When an O atom (bonded to 2 In and 1 Ga; 3.20 Å from the defect) at an O vacancy (charge 0; the missing O was bonded to 1 In and 2 Ga; nearest metals In at 1.6 Å, Ga at 1.6 Å, Ga at 2.5 Å, Ga at 3.3 Å and Ga at 3.6 Å) in amorphous InGaZnO4 of low density (4.75 g/cm³) is calculated with HSE06 on r2SCAN geometries (remark: such values missed their lab check; a learned potential made the glass; includes a lasting rearrangement of the glass), the quadrupole coupling C_Q of ¹⁷O is 5.56 MHz.
We ran LAK on r2SCAN geometries on an O atom (bonded to 3 Ga; 3.37 Å from the defect) at interstitial H (charge +1; as a hydroxyl; nearest metals Ga at 2.4 Å, Ga at 2.5 Å, Ga at 2.6 Å, Ga at 2.7 Å and Ga at 3.2 Å) in Ga₂O₃ with an amorphous structure (remark: such values missed their lab check; a learned potential made the glass) and found that its quadrupole coupling C_Q of ¹⁷O is 5.34 MHz.
When an O atom (bonded to 1 In, 1 Ga and 1 Zn at 1.92 to 2.06 Å) in non-crystalline In–Ga–Zn oxide with [In]:[Ga]:[Zn] = 3:2:1 (pristine structure from quench run 2) is calculated with LAK on r2SCAN geometries (remark: such values missed their lab check; a learned potential made the glass), the quadrupole coupling C_Q of ¹⁷O is 4.22 MHz.
We ran HSE06 on r2SCAN geometries on an O atom (bonded to 1 In and 3 Zn; 3.02 Å from the defect) at interstitial H (charge -1; as H on metal; nearest metals Zn at 1.7 Å, In at 1.9 Å, Zn at 2.5 Å, In at 2.9 Å and Zn at 3.2 Å) in amorphous In-Ga-Zn oxide (In:Ga:Zn = 1:1:4) (remark: such values missed their lab check; a learned potential made the glass; usually not the lowest form at this charge) and found that its quadrupole coupling C_Q of ¹⁷O is -2.12 MHz.
We ran r2SCAN on an O atom (bonded to 2 In, 1 Ga and 1 Zn; 3.63 Å from the defect) at an O vacancy holding two H (charge +2; as one H on metal and a hydroxyl; the missing O was bonded to 2 In, 1 Ga and 1 Zn; nearest metals In at 2.1 Å, Zn at 2.2 Å, In at 2.2 Å, Ga at 2.4 Å and Ga at 3.7 Å) in amorphous In-Ga-Zn oxide (In:Ga:Zn = 10:1:1) (remark: such values missed their lab check; a learned potential made the glass) and found that its quadrupole coupling C_Q of ¹⁷O is 2.90 MHz and its field-gradient asymmetry η is 0.39.
When an O atom (bonded to 3 In and 1 Zn; 2.70 Å from the defect) at interstitial H (charge -1; as H on metal; nearest metals Zn at 1.8 Å, In at 1.8 Å, Ga at 2.3 Å, Zn at 2.6 Å and In at 3.5 Å) in non-crystalline In–Ga–Zn oxide with [In]:[Ga]:[Zn] = 3:1:2 is calculated with r2SCAN (remark: such values missed their lab check; a learned potential made the glass; usually not the lowest form at this charge), the quadrupole coupling C_Q of ¹⁷O is -1.94 MHz and the field-gradient asymmetry η is 0.28.
When an O atom (bonded to 2 In and 2 Zn; 3.93 Å from the defect) at an O vacancy holding one H (charge +1; as H on metal; the missing O was bonded to 1 In and 3 Zn; nearest metals Zn at 1.8 Å, In at 2.1 Å, Zn at 2.4 Å, Zn at 2.4 Å and In at 3.6 Å) in non-crystalline In–Ga–Zn oxide with [In]:[Ga]:[Zn] = 5:1:6 is calculated with HSE06 on r2SCAN geometries (remark: such values missed their lab check; a learned potential made the glass), the quadrupole coupling C_Q of ¹⁷O is -3.25 MHz.
When an O atom (bonded to 3 In and 1 Zn; 3.26 Å from the defect) at an O vacancy (charge 0; the missing O was bonded to 1 In, 2 Ga and 1 Zn; nearest metals Ga at 1.6 Å, In at 1.7 Å, Ga at 2.5 Å, Zn at 2.6 Å and In at 3.8 Å) in non-crystalline In–Ga–Zn oxide with [In]:[Ga]:[Zn] = 1:2:1 is calculated with LAK on r2SCAN geometries (remark: such values missed their lab check; a learned potential made the glass), the quadrupole coupling C_Q of ¹⁷O is -3.22 MHz.
We ran r2SCAN with semicore states on an O atom (bonded to 2 In and 1 Ga at 1.79 to 2.14 Å) in amorphous In-Ga oxide (In:Ga = 1:2) (defect-free, quenched sample 2) (remark: such values missed their lab check; a learned potential made the glass) and found that its quadrupole coupling C_Q of ¹⁷O is 4.74 MHz.
When an O atom (bonded to 1 In and 3 Zn; 3.20 Å from the defect) at interstitial H (charge +1; as a hydroxyl; nearest metals Zn at 2.4 Å, Zn at 2.5 Å, Zn at 2.6 Å, Zn at 2.6 Å and Zn at 2.7 Å) in amorphous In-Zn-O with In:Zn = 1:5 is calculated with r2SCAN (remark: such values missed their lab check; a learned potential made the glass; includes a lasting rearrangement of the glass), the quadrupole coupling C_Q of ¹⁷O is -2.79 MHz and the field-gradient asymmetry η is 0.79.
When an O atom (bonded to 3 In and 1 Ga; 3.40 Å from the defect) at interstitial H (charge -1; as H on metal; nearest metals Ga at 1.8 Å, In at 1.8 Å, In at 2.9 Å, Ga at 3.0 Å and Ga at 3.3 Å) in amorphous In-Ga oxide (In:Ga = 2:1) is calculated with HSE06 on r2SCAN geometries (remark: such values missed their lab check; a learned potential made the glass; usually not the lowest form at this charge), the quadrupole coupling C_Q of ¹⁷O is 3.27 MHz.
When an O atom (bonded to 2 In and 1 Ga; 2.81 Å from the defect) at an O vacancy (charge +2; the missing O was bonded to 1 In and 3 Ga; nearest metals In at 2.0 Å, Ga at 2.3 Å, Ga at 2.5 Å, Ga at 2.6 Å and Ga at 2.9 Å) in amorphous In-Ga oxide (In:Ga = 1:1) is calculated with HSE06 on r2SCAN geometries (remark: such values missed their lab check; a learned potential made the glass), the quadrupole coupling C_Q of ¹⁷O is 6.28 MHz.
We ran HSE06 on r2SCAN geometries on an O atom (bonded to 1 In and 3 Zn; to 1 In and 2 Zn without the defect; 2.68 Å from the defect) at interstitial H (charge -1; as H on metal; nearest metals Zn at 1.7 Å, In at 1.9 Å, Zn at 2.6 Å, Zn at 2.8 Å and Zn at 3.2 Å) in amorphous In-Zn oxide (In:Zn = 1:3) (remark: such values missed their lab check; a learned potential made the glass; usually not the lowest form at this charge) and found that its quadrupole coupling C_Q of ¹⁷O is -2.06 MHz.
We ran r2SCAN on an O atom (bonded to 3 In; 3.50 Å from the defect) at an O vacancy holding one H (charge +1; as H on metal; the missing O was bonded to 3 In and 1 Zn; nearest metals In at 2.0 Å, Zn at 2.5 Å, In at 2.6 Å, In at 2.8 Å and In at 3.0 Å) in amorphous In-Zn oxide (In:Zn = 5:1) (remark: such values missed their lab check; a learned potential made the glass) and found that its quadrupole coupling C_Q of ¹⁷O is 4.05 MHz and its field-gradient asymmetry η is 0.76.
When an O atom (bonded to 2 In and 1 Ga; 3.82 Å from the defect) at interstitial H (charge -1; as a hydroxyl; nearest metals Ga at 2.4 Å, Zn at 2.6 Å, In at 3.0 Å, Ga at 3.1 Å and Zn at 3.3 Å) in non-crystalline In–Ga–Zn oxide with [In]:[Ga]:[Zn] = 1:3:2 is calculated with HSE06 on r2SCAN geometries (remark: such values missed their lab check; a learned potential made the glass; metals trap two of the electrons, and in HSE06 such forms are almost never as stable as charge +1; includes a lasting rearrangement of the glass), the quadrupole coupling C_Q of ¹⁷O is 5.93 MHz.
When an O atom (bonded to 4 Zn; 3.41 Å from the defect) at an O vacancy (charge +2; the missing O was bonded to 1 In, 2 Ga and 1 Zn; nearest metals In at 2.2 Å, Ga at 2.2 Å, Ga at 2.4 Å, Zn at 3.1 Å and Ga at 3.2 Å) in non-crystalline In–Ga–Zn oxide with [In]:[Ga]:[Zn] = 4:2:3 is calculated with LAK on r2SCAN geometries (remark: such values missed their lab check; a learned potential made the glass; the structure isn't a minimum in HSE06), the quadrupole coupling C_Q of ¹⁷O is -2.11 MHz.
We ran HSE06 on r2SCAN geometries on an O atom (bonded to 1 In and 3 Zn; 3.04 Å from the defect) at an O vacancy (charge 0; the missing O was bonded to 2 In, 1 Ga and 1 Zn; nearest metals Ga at 1.8 Å, In at 2.1 Å, In at 2.1 Å, Zn at 2.5 Å and Ga at 3.5 Å) in non-crystalline In–Ga–Zn oxide with [In]:[Ga]:[Zn] = 5:1:3 (remark: such values missed their lab check; a learned potential made the glass) and found that its quadrupole coupling C_Q of ¹⁷O is -1.74 MHz.
When an O atom (bonded to 2 In and 1 Zn; 3.51 Å from the defect) at interstitial H (charge +1; as a hydroxyl; nearest metals In at 2.3 Å, Zn at 2.5 Å, In at 2.6 Å, Zn at 3.0 Å and In at 3.1 Å) in non-crystalline In–Ga–Zn oxide with [In]:[Ga]:[Zn] = 2:1:3 is calculated with LAK on r2SCAN geometries (remark: such values missed their lab check; a learned potential made the glass), the quadrupole coupling C_Q of ¹⁷O is 4.50 MHz.
We ran r2SCAN on an O atom (bonded to 3 In; 3.01 Å from the defect) at an O vacancy (charge +2; the missing O was bonded to 3 In; nearest metals In at 2.5 Å, In at 2.7 Å, In at 2.8 Å, In at 2.9 Å and In at 3.6 Å) in In₂O₃ with an amorphous structure (remark: such values missed their lab check; a learned potential made the glass) and found that its quadrupole coupling C_Q of ¹⁷O is 5.26 MHz and its field-gradient asymmetry η is 0.33.
When an O atom (bonded to 3 In; 3.09 Å from the defect) at an O vacancy holding one H (charge +1; as H on metal; the missing O was bonded to 1 In and 2 Ga; nearest metals Ga at 1.7 Å, In at 2.2 Å, Ga at 2.4 Å, Ga at 2.7 Å and Ga at 3.5 Å) in amorphous In-Ga-O with In:Ga = 3:1 is calculated with HSE06 on r2SCAN geometries (remark: such values missed their lab check; a learned potential made the glass), the quadrupole coupling C_Q of ¹⁷O is 6.63 MHz.
We ran r2SCAN with semicore states on an O atom (bonded to 4 In at 2.08 to 2.29 Å) in amorphous In-Zn-O with In:Zn = 1:1 (pristine structure from quench run 3) (remark: such values missed their lab check; a learned potential made the glass) and found that its quadrupole coupling C_Q of ¹⁷O is 1.76 MHz.
We ran HSE06 on r2SCAN geometries on an O atom (bonded to 3 In and 1 Zn; to 2 In, 1 Ga and 1 Zn without the defect; 2.71 Å from the defect) at an O vacancy (charge +2; the missing O was bonded to 3 In and 1 Zn; nearest metals In at 2.2 Å, In at 2.2 Å, In at 2.4 Å, Zn at 2.9 Å and In at 3.6 Å) in non-crystalline In–Ga–Zn oxide with [In]:[Ga]:[Zn] = 2:1:1 (remark: such values missed their lab check; a learned potential made the glass; includes a lasting rearrangement of the glass) and found that its quadrupole coupling C_Q of ¹⁷O is 2.24 MHz.
When an O atom (bonded to 2 In and 1 Ga; 3.20 Å from the defect) at an O vacancy (charge 0; the missing O was bonded to 2 In and 1 Zn; nearest metals In at 2.0 Å, Zn at 2.1 Å, In at 2.6 Å, In at 2.7 Å and Ga at 3.4 Å) in amorphous In-Ga-Zn oxide (In:Ga:Zn = 3:1:1) is calculated with HSE06 on r2SCAN geometries (remark: such values missed their lab check; a learned potential made the glass; it may ionize in a larger cell), the quadrupole coupling C_Q of ¹⁷O is 5.14 MHz.
We ran LAK on r2SCAN geometries on an O atom (bonded to 1 In, 1 Ga and 1 Zn; 2.37 Å from the defect) at an O vacancy holding two H (charge 0; as two H on metals; the missing O was bonded to 1 In, 1 Ga and 2 Zn; nearest metals Zn at 2.0 Å, Zn at 2.0 Å, Ga at 2.5 Å, In at 2.8 Å and Zn at 3.1 Å) in non-crystalline In–Ga–Zn oxide with [In]:[Ga]:[Zn] = 2:1:2 (remark: such values missed their lab check; a learned potential made the glass; includes a lasting rearrangement of the glass) and found that its quadrupole coupling C_Q of ¹⁷O is 5.12 MHz.